crystal & case & functional & remark & result \\
\hline
substitutional Mg on W sites at the (114)[1$\bar{1}$0] symmetric tilt grain boundary of C11b-WSi$_{2}$ & one solute atom per 0.82 nm² & PBEsol & not checked against measurements & lowest segregation energy, referenced to a substitutional site in bulk WSi$_{2}$ (negative values favour segregation) -1.30 eV \\
Ru-for-Si substitution at the CSL interface of tetragonal WSi$_{2}$(110) and TiN(111) (Ti-terminated) & substituting for Si 1.4 Å from the interface plane, one solute atom per 0.71 nm², matched at 4:9 surface cells, rotated by 0.2°, TiN strained by 1.2% and 0.4% & r2SCAN & not checked against measurements; an idealized interface, with no sites tried inside the TiN & solute segregation energy, referenced to a substitutional site in bulk WSi$_{2}$ (negative values favour segregation) -1.42 eV \\
Co in place of W at the coincidence heterointerface of tetragonal WSi$_{2}$(110) and Si-terminated zinc-blende (3C) SiC(111) & substituting on the most compressed W site, one solute atom per 0.71 nm², matched at 4:9 surface cells, rotated by 0.2°, SiC strained by -1.7% and -2.5% & r2SCAN & not checked against measurements; an idealized interface, with no sites tried inside the SiC & solute segregation energy, referenced to a substitutional site in bulk WSi$_{2}$ (negative values favour segregation) -1.90 eV \\
P_Si substitutional defect at the coincidence-site interface of tetragonal-phase WSi$_{2}$(110) and Ta-terminated WC-structured TaN(0001) & one solute atom per 0.71 nm², matched at 4:9 surface cells, rotated by 0.2°, TaN strained by 3.1% and 2.3% & RPBE & not checked against measurements; an idealized interface, with no sites tried inside the TaN & lowest segregation energy, referenced to a substitutional site in bulk WSi$_{2}$ (negative values favour segregation) -0.59 eV \\